First-principles data

Q: What does r2SCAN+rVV10 give for CsGaSO₃Cl₃F (P1, triclinic)?
A: The magnetization M is 0.0 μB/atom.